DFT results

At the r2SCAN on r2SCAN+rVV10 geometries level, a surface Ga atom (bonded to 3 N, and to Cl of the adsorbate; 0.1 Å above the adsorbate-free surface's top heavy atom) beside reacted Cl2 (split into Cl (on N) and Cl (on Ga)) on bare GaN(101̄0) surface (adsorbed at an areal density of 1.01/nm²) (remark: other products may be lower) shows a ground-state QTAIM charge of Ga of 1.63 e and a QTAIM charge of Ga in the presence of the core hole, including the hole's charge of 1.93 e.
According to r²SCAN, the Vac_O–Ca_Ga pair in β-Ga₂O₃ (net charge -1, O and Ga sites with O–Ga bond lengths of 1.84–1.94 Å (×3) and 1.94–2.07 Å (×6) respectively) (remark: the vacancy's electrons may be shared out unevenly) has a mean Bader charge per atom for 2 Ga atoms lying 2.3 Å from the defect center of 1.29 e, a mean Bader charge per atom for 4 O atoms lying 2.5 Å from the defect center of -1.33 e, a q_Bader(O) for one atom 2.8 Å from the defect center of -1.32 e, a q_Bader(O) for one atom 2.9 Å from the defect center of -1.32 e, a mean Bader charge per atom for 2 O atoms lying 3.0 Å from the defect center of -1.29 e and a q_Bader(O) for one atom 3.2 Å from the defect center of -1.32 e.
At the r²SCAN level, gallium hopping between interstitial positions in cubic Mo₃Si (Pm3̄n, cubic) shows a Bader atomic charge of gallium in the transition-state configuration of -0.30 e, a μ(Ga) at the transition state of 0 Bohr magnetons, a defect relaxation volume in the saddle-point configuration of 22.2 Å³, a shortest Ga-Mo interatomic distance at the saddle point of 2.31 Å and a shortest Ga-Si interatomic distance at the saddle point of 2.39 Å.
At the r²SCAN level, the Vac_As–Mg_Ga pair in zinc blende GaAs (charge 0, atom: Ga with 3 As at 2.53 to 2.54 Å and 1 Mg at 3.15 Å, 2.0 Å from the defect) shows a Ga Bader charge q (ground state) of 0.12 e and a Bader charge difference Δq of Ga (defective minus pristine crystal) of -0.55 e.
According to r²SCAN, gallium hopping between interstitial positions in cubic TiC (Fm3̄m, cubic) has a QTAIM charge of Ga in the ground-state configuration of -0.28 e, a μ(Ga) in the lowest-energy state of 0 Bohr magnetons, a defect relaxation volume in the ground state of 18.7 Å³, a shortest Ga-C distance in the lowest-energy state of 2.01 Å and a shortest Ga-Ti distance in the lowest-energy state of 2.36 Å.
According to r²SCAN, a single interstitial Ga atom in a-Ru₈₀P₂₀ (relaxed from the largest voids, site-averaged) (remark: a learned potential made the glass) has a net atomic charge of Ga from Bader analysis, saddle point of the easiest hop of 0.52 e, an atoms-in-molecules (AIM) volume of Ga at the saddle of the easiest diffusion jump of 11.1 Å³, a magnetic moment on Ga at the transition state for the lowest-energy-barrier hop of 0 Bohr magnetons and a Ga nearest-neighbor distance in the transition state of the easiest hop of 2.38 Å.